{"compound": "titanium trialuminide (TiAl3)", "space_group": "I4/mmm", "system": "substitutional Zr on the Ti site (ZrTi) (site 1 of 2), x_Zr = 12.5%", "method": "PBEsol", "density of states within about 0.4 eV of the Fermi energy [states/eV per atom]": 0.378}
{"compound": "magnesium palladium arsenide (MgPd2As)", "space_group": "Pnma", "method": "PBEsol", "lowest q = 0 optical phonon frequency ν_opt (minus sign if imaginary) [cm^-1]": 56.54}
{"compound": "Y-Cu-Ga compound YCu3Ga2", "space_group": "Cmmm", "system": "neutral Ga vacancy (VGa), 36-atom supercell, elemental reference states", "method": "PET-MAD-S 1.6 (machine-learned potential)", "formation energy E_f [eV]": 1.84}
{"compound": "Fe-Ni compound FeNi6", "space_group": "R-3", "method": "EAM (force field)", "C44 [GPa]": 86.48, "VRH Poisson's ratio": 0.291, "longitudinal sound velocity vl (polycrystalline) [km/s]": 6.115, "transverse wave speed cT in a polycrystalline solid [km/s]": 3.321, "Debye temperature from elastic wave velocities [K]": 501.4}
{"compound": "Hf-Ta-Ni compound Hf2TaNi", "space_group": "P4/mmm", "system": "(110) face, 8.8 Å slab", "method": "PBEsol", "surface energy γ [J m-2]": 2.06}
{"compound": "alumina (Al2O3)", "space_group": "P6_3/mmc", "system": "(10-10) face, 10.5 Å slab", "expt.": "Al2O3 (phase not stated): electron affinity = 1 eV", "method": "r2SCAN", "electron affinity χ [eV]": 3.16}
{"compound": "L12 CrPt3", "space_group": "Pm-3m", "system": "Rh substituting for Cr, 1 in 8", "method": "PBEsol", "remark": "doubtful", "substitution energy E_sub [eV]": 1.16}
{"compound": "Ca-Mg-Pt compound Ca2MgPt2", "system": "(100) slab, approximately 9 Å thick", "method": "optB88-vdW", "remark": "doubtful", "density of states within about 0.2 eV of the Fermi energy [states/eV per atom]": 0.418}
{"compound": "ordered Cd0.8Zn0.2S", "system": "(010) slab, film thickness ~10 Å, {110}-oriented with respect to the parent cubic axes", "method": "TASK", "IP [eV]": 6.23}
{"compound": "titanium tin tantalum selenide (TiSnTaSe6)", "space_group": "P3m1", "system": "substitutional In on the Sn site (InSn), 1-in-4 replacement", "method": "optB88-vdW", "remark": "doubtful: it includes the strain energy of another functional's geometry", "substitution energy E_sub [eV]": 0.13}
{"compound": "ordered AlP0.25As0.25Sb0.5 (010) surface", "space_group": "Cm", "system": "8.3 Å slab", "method": "HSE06", "surface energy γ [J m-2]": 0.67}
{"compound": "Ti2Pt2In", "space_group": "P4/mbm", "system": "(100) surface, 7.4 Å film", "method": "r2SCAN+SOC", "E_vac − EF [eV]": 4.24}
{"compound": "ordered Mg0.5Zn0.375Cd0.125Te", "space_group": "C2", "method": "HSE06", "harmonic average of the effective mass of holes over crystal directions [m0]": 0.331, "enthalpy of mixing ΔH_mix from the I-42d end members MgZnTe2 and MgCdTe2 [meV atom⁻¹]": 3.364}
{"compound": "yttrium gold germanide (Y8AuGe5)", "space_group": "I-4", "system": "neutral Au-on-Ge antisite defect (AuGe) (site 1 of 2), 28-atom host supercell", "method": "HSE06", "density of states within about 0.4 eV of the Fermi energy [states/eV per atom]": 0.536}
{"compound": "AlBP2", "space_group": "Pmn21", "system": "Ga substituting for Al, 1 in 8", "method": "LDA", "remark": "doubtful: it includes the strain energy of another functional's geometry", "substitution energy E_sub [eV]": 0.33}
{"compound": "tungsten molybdenum nitride (WMo5N6)", "space_group": "R32", "system": "substitutional Sb on the Mo site (SbMo) (site 1 of 3), 1-in-20 replacement", "method": "r2SCAN", "substitution energy E_sub [eV]": 3.91}
{"compound": "calcium hafnium oxide (Ca2Hf3O8)", "space_group": "C2/m", "system": "(110) face, 16.4 Å slab", "method": "PBEsol", "IP [eV]": 6.02}
{"compound": "Zr-Zn-Al compound Zr2ZnAl", "space_group": "Amm2", "system": "(010) face, 10.1 Å slab", "method": "r2SCAN", "average nearest-neighbor distance [Å]": 2.680, "separation of the film's two opposite outermost atomic planes [Å]": 8.165, "minimum distance between any two atoms [Å]": 2.531}
{"compound": "Cr-Pt-Au compound Cr3Pt3Au2", "space_group": "Cmmm", "method": "HSE06", "remark": "not the ground state; doubtful: the cell and its end members may not have kept one structure", "enthalpy of mixing ΔH_mix from the Cmmm end members Cr3Pt5 and Cr3Au5 [meV atom⁻¹]": 26.01}
{"compound": "MgSnGe2O6", "space_group": "R3", "method": "PBEsol", "remark": "doubtful: it includes the strain energy of another functional's geometry", "ΔHf [eV/atom]": -1.80}
{"compound": "Mg2Rh5B2Ge", "space_group": "P4/mbm", "system": "Zn substituting for Mg, 12.5% Zn", "method": "HSE06", "density of states within about 0.4 eV of the Fermi energy [states/eV per atom]": 0.146}
{"compound": "ordered Sr0.5Ca0.5Pt3Ga2", "space_group": "P6/mmm", "method": "r2SCAN+SOC", "calculated E_gap [eV]": 0.00}
{"compound": "AuCu2In", "space_group": "I-4m2", "system": "neutral In vacancy, 36-atom cell, from the pure elements", "method": "r2SCAN", "formation energy E_f [eV]": 1.13}
{"compound": "MnWN2", "space_group": "P63/mmc", "system": "Mo substituting for W, 1 in 8", "method": "AM05", "density of states within about 0.4 eV of the Fermi energy [states/eV per atom]": 0.436, "spin polarization ratio near the Fermi energy [%]": -5.80, "cell spin magnetic moment [μ_B]": 19.51, "largest local spin magnetic moment μ_spin [μ_B]": 2.321}
{"compound": "Mg-Sc-Sn compound MgSc2Sn2", "space_group": "P4/mbm", "system": "(100) face, 7.4 Å slab", "method": "r2SCAN+rVV10", "E_vac − EF [eV]": 3.56}
{"compound": "epsilon-Fe5Al8", "system": "substitutional Co on the Fe site (CoFe) (12-fold site), 1-in-10 replacement", "method": "r2SCAN", "a-axis length [Å]": 8.770, "mean dopant–neighbour distance over the 12 closest atoms [Å]": 2.580, "relative change in volume per atom [%]": -0.192}
{"compound": "Sr4NiO6", "space_group": "R-3c", "system": "neutral Sr vacancy (6-fold site), 44-atom cell, from the pure elements", "method": "r2SCAN+rVV10", "formation energy E_f [eV]": 7.91}
{"compound": "strontium rhodium germanide (SrRhGe3)", "space_group": "I4mm", "system": "(100) face, 6.6 Å slab", "method": "r2SCAN", "average nearest-neighbor distance [Å]": 2.611, "separation of the film's two opposite outermost atomic planes [Å]": 4.506, "minimum distance between any two atoms [Å]": 2.390}
{"compound": "CsAuSe3", "space_group": "C2/c", "system": "(001) surface, 7.1 Å film", "method": "BLYP", "calculated E_gap [eV]": 1.57}
{"compound": "GeBi2Se4", "space_group": "R-3m", "system": "2D sheet, 2-layer", "method": "r2SCAN+rVV10", "cleaving energy [J m-2]": 0.31}
{"compound": "Mn2Pt3Ni5", "space_group": "P4/mmm", "method": "WC", "remark": "doubtful: it includes the strain energy of another functional's geometry", "ΔHf [eV/atom]": -0.05}
{"compound": "V-Pd-Cu compound VPd6Cu5", "space_group": "Cmmm", "system": "(010) face, 5.8 Å slab", "method": "PBEsol", "density of states within about 0.2 eV of the Fermi energy [states/eV per atom]": 0.596}